crystal, space group, case, functional, remark, result
Y5Ge3C, P63/mcm, geometry optimized at the r²SCAN level, LAK + Boltzmann transport with a constant mean free path, the same calculation in r2SCAN missed its lab check; so anisotropic that a polycrystal's value can lie far from the mean, "295 K ordinary Hall coeff. (low field, B along a, − for electrons, + for holes) 9.39 ×10⁻¹⁰ m³/C; weak-field ordinary Hall constant at 295 K for a c-axis field (positive if hole-like) -35.0 ×10⁻¹⁰ m³/C; ordinary R_H at 295 K (low-field limit, directional average, negative if electron-like) -5.42 ×10⁻¹⁰ m³/C"
4H-SiC(000-1) with single-bilayer steps and hydrogen passivation everywhere but the reaction site, -, "reaction NH3(g) → NH2* + H* (dissociative adsorption) at two neighbouring atoms of a step's edge (bare Si and bare Si), 2.62 nm² surface cell", rev-vdW-DF2//r2SCAN+rVV10, r2SCAN+rVV10 missed its lab check on barriers; a spin crossing wasn't calculated; a structure isn't fully relaxed; its electronic state is in doubt, ΔE_TS with reactants at infinite separation as reference -1.25 eV
"La–W pair (neutral atoms, isolated)", -, "zero of energy at infinitely separated atoms, lowest electronic state obtained", scalar-relativistic r2SCAN, not checked against measurements, pair interaction energy at an interatomic distance of 0.4 Å 8751.0 eV; pair interaction energy at an interatomic distance of 0.45 Å 6052.6 eV; pair interaction energy at an interatomic distance of 0.5 Å 4336.3 eV; pair interaction energy at an interatomic distance of 0.6 Å 2375.9 eV; pair interaction energy at an interatomic distance of 0.7 Å 1356.7 eV; pair interaction energy at an interatomic distance of 0.8 Å 802.2 eV
Ti(0001) with 0.8×10¹⁴ F/cm² on its terrace, -, "etch step *TiF + *F → TiF2(g) (the Ti is an adatom, and takes F from the terrace), 1.19 nm² surface cell", rev-vdW-DF2//r2SCAN+rVV10, not checked against measurements; its electronic state is in doubt; r2SCAN+rVV10's magnetism here may be an artefact, reaction energy with the products still adsorbed 0.54 eV; energy change to the adsorbed product in its lowest-energy binding mode found 0.17 eV
Al(CH3)ClF adsorbate on the Al/Ir-terminated IrAl(110) facet, -, -, rev-vdW-DF2, this method missed its lab check on binding energies, "ΔG of adsorption at 200 °C and a pressure of 10 Pa, harmonic adsorbate model -0.68 eV; ΔG of adsorption at 300 °C and a pressure of 10 Pa, harmonic adsorbate model -0.40 eV; ΔG of adsorption at 400 °C and a pressure of 10 Pa, harmonic adsorbate model -0.13 eV"
"two H at a single O vacancy site in amorphous In Ga Zn oxide with In, Ga and Zn in the atomic ratio 1:2:1", -, -, r2SCAN, a learned potential made the glass; not checked against measurements, "standard deviation over sites of the lowest single-jump migration barrier (two metal–H to one metal–H plus OH, charge 0) 0.22 eV; σ of the lowest single-hop E_m over sites (H transfer from metal to metal, charge 0) 0.44 eV"
InAl7N8, Cm, "Ir on Al's site, an ordered alloy, on the 4b site with 4 N neighbours at a mean 1.90 Å, with chemical potentials relative to the elements of -1.17 eV for Ir and -3.06 eV for Al", r2SCAN with HSE06 band edges, not checked against measurements, formation energy at the VBM for charge state +2 1.91 eV; formation energy at the VBM for charge state +1 3.31 eV; formation energy at the VBM for charge state 0 5.54 eV; formation energy at the VBM for charge state -1 8.71 eV; formation energy at the VBM for charge state -2 12.60 eV; formation energy ΔE_f with the Fermi level at the center of the bandgap 5.54 eV
InGaZnO4 in the amorphous phase, -, "Ga atom (bonded to 4 O; 3.91 Å from the defect) at an O vacancy holding one H (charge -1; as H on metal; the missing O was bonded to 3 In and 1 Ga; nearest metals Ga at 1.5 Å, Zn at 1.9 Å, Ga at 2.2 Å, Zn at 3.2 Å and Ga at 3.3 Å)", HSE06 on r2SCAN geometries, "such values missed their lab check; a learned potential made the glass; metals trap two of the electrons, and in HSE06 such forms are almost never as stable as charge +1", gallium-71 quadrupolar coupling C_Q 22.5 MHz
wurtzite Zn0.67Mg0.33O with Ge on 2.08% of the cation sites and compensating vacancies on 2.08% of the cation sites, -, "stress-free, one quasi-random Zn30Mg16GeO48 cell", r2SCAN, the same calculation in r2SCAN+rVV10 missed its lab check, ion-clamped dielectric constant perpendicular to c 3.60; ε_∞ parallel to c 3.66
cyclo[CH(SiI3)CHCHCHCH] adsorbed on Ni/Si-terminated NiSi(010) (axes b < a < c), -, -, rev-vdW-DF2, this method missed its lab check on binding energies, "ΔG of adsorption at 200 °C and a pressure of 10 Pa, harmonic adsorbate model -0.94 eV; ΔG of adsorption at 300 °C and a pressure of 10 Pa, harmonic adsorbate model -0.61 eV; ΔG of adsorption at 400 °C and a pressure of 10 Pa, harmonic adsorbate model -0.27 eV"
metal-insulator-metal stack of monoclinic (010) HfO2 with (001) TiN electrodes and an additional oxygen dose of 3.7 × 10¹⁴ atoms/cm², -, N atom (bonded to 4 Ti at 1.94 to 2.32 Å and 1 La at 2.34 Å; bonded to the added La; in the electrode's outer plane) at La on Ti's site (0.5 Å outside the electrode's outer plane) in a stack, r2SCAN ΔSCF, atoms' shifts narrowly missed their lab check; one small model of the interface, N 1s chemical shift relative to the same atom in the absence of the defect -0.53 eV
reaction NbH3Cp2* + H* → NbH3(Cp)* + CpH* on Si-terminated NbSi2(10-12), -, -, harmonic transition-state theory on RPBE//rev-vdW-DF2, "the saddle is only one stage's, and another may be higher; the barrier may be far too high, as the path may not begin at the reactant's lowest pose; DFT didn't follow the whole path", "log10 of the forward rate coefficient in s⁻¹ per surface site at 200 °C, for unit coverages of the reactants -8.2; log10 of the forward rate coefficient in s⁻¹ per surface site at 300 °C, for unit coverages of the reactants -4.7; log10 of the forward rate coefficient in s⁻¹ per surface site at 400 °C, for unit coverages of the reactants -2.2"
"P42/nmc ZrO2 containing 3.12 cation% Ca, compensating O vacancies on 1.56% and further uncompensated O vacancies on 1.56% of the O sites", -, "fully relaxed, single Zr31CaO62 SQS", PBEsol, not checked against measurements, shortest axis of the pseudocubic unit cell 5.075 angstrom; intermediate pseudocubic lattice parameter 5.078 angstrom; largest pseudocubic lattice parameter 5.163 angstrom
wurtzite Al0.67Sc0.33N with 4.17% In on the cation sublattice, -, "fully relaxed, single Al30Sc16In2N48 SQS, single domain", LDA, not checked against measurements, elastic constant C11 303 GPa; elastic constant C12 157 GPa; elastic constant C13 140 GPa; elastic constant C33 187 GPa; elastic constant C44 98 GPa
single Ir atom adsorbed on Cu(110) at a biaxial strain of −1.5%, -, -, transition-state theory on PBEsol with r2SCAN+rVV10's prefactor, "not checked against measurements; the adatom is metastable, as it's lower once it enters or rearranges the surface; the prefactor is assumed, and may be tenfold off", adatom-surface atom exchange rate per path at 25 °C 1.3e+09 s⁻¹; adatom-surface atom exchange rate per path at 100 °C 6.6e+09 s⁻¹; adatom-surface atom exchange rate per path at 250 °C 4.2e+10 s⁻¹; adatom-surface atom exchange rate per path at 400 °C 1.2e+11 s⁻¹
gas-phase dissociative electron attachment e⁻ + GaMe2(nBu) → GaMe(nBu)⁻ + CH3, -, -, PBE0-D3(BJ)//ωB97X-D3(BJ), not checked against measurements, thermochemical threshold E_th(0 K) 2.17 eV
amorphous In-Ga-Zn-O (In:Ga:Zn = 2:1:1), -, "O atom (bonded to 3 In; 3.93 Å from the defect) at an O vacancy holding two H (charge +2; as one H on metal and a hydroxyl; the missing O was bonded to 4 In; nearest metals In at 2.0 Å, In at 2.3 Å, In at 2.4 Å, In at 2.7 Å and In at 3.6 Å)", HSE06 on r2SCAN geometries, such values missed their lab check; a learned potential made the glass, ¹⁷O NMR quadrupolar coupling parameter C_Q -5.45 MHz
monoclinic HfO2, P21/c, "interstitial Ta, net spin 1 μB at charge 0 and 0 μB at charge -1", HISS, -, "mass-weighted lattice relaxation ΔQ between the 0 and -1 charge states 2.05 amu^½ Å; max. atomic displacement, 0/-1 0.10 angstrom"
"single Mn adatom on suspended graphene with a 555-777 divacancy (3 pentagons, 3 heptagons)", -, -, rev-vdW-DF2 on r2SCAN+rVV10 geometries, the same calculation in r2SCAN+rVV10 missed its lab check, "−ΔE_ads at the most stable site, relative to the free atom 1.34 eV; energy of the lowest-energy site referenced to the adatom on the pristine sheet -1.14 eV"
C-type yttrium(III) oxide, -, "O_i defect, charge +1, spin 1/2, about C1 symmetry, nucleus: O with 4 Y at 2.25 to 2.32 Å, 2.75 Å from the atom with the most spin", DD-PBE0 on HSE06 geometries, -, ¹⁷O isotropic hyperfine coupling constant -0.99 MHz; electron–nuclear dipolar coupling constant T for ¹⁷O (A∥ = A_iso + 2T) -3.44 MHz; ¹⁷O NQCC -0.82 MHz; local spin population from Voronoi analysis 0.018 electrons
wurtzite GaN, P63mc, "interstitial W, net spin 1 μB at charge +3 and 2 μB at charge +2, in a metastable form at charge +2", HSE06, such values missed their lab check, full width at half maximum of the emission band at 0 K for electron capture at charge +3 0.31 eV; luminescence band width at 0 K for capture of a hole by the defect with charge +2 0.36 eV
gaseous IrF2Cl2, -, name: dichlorodifluoroiridium, B2GP-PLYP-D3(BJ)//ωB97X-D3(BJ), not checked against measurements; a ground state's spin is unsure, adiabatic ionization energy 10.52 eV
NH3-aided aqueous reaction of water with the TiO2 model cluster Ti(OH)3-OTi(OH)3 that breaks the Ti–O bond, -, "hydrolysis reaction, 3 additional explicit waters, etchant concentration 1 mol/L", ωB97M-V/SMD//B3LYP-D4, "this method missed its lab check; the metal has fewer neighbors than in many solids, so may react far more easily than its film; the metal may hold too few waters; ωB97M-V's barriers on metals are below measured ones; forms with a further bridge, which can be much lower, were left out", "gas-phase electronic component of the free-energy barrier at 25 °C 31.1 kJ/mol; contribution of implicit solvation to the free energy of activation at 25 °C 5.3 kJ/mol; ΔZPE‡ at 25 °C 0.7 kJ/mol; ΔH‡_thermal (25 °C, excl. ZPE) -3.6 kJ/mol; entropic component of the activation free energy (−TΔS, 25 °C) 6.3 kJ/mol"
gas-phase dissociative ionization e⁻ + W(OMe)4 → W(OMe)3⁺ + OCH3 + 2 e⁻, -, -, PBE0-D3(BJ)//ωB97X-D3(BJ), not checked against measurements, thermochemical threshold E_th(0 K) 9.39 eV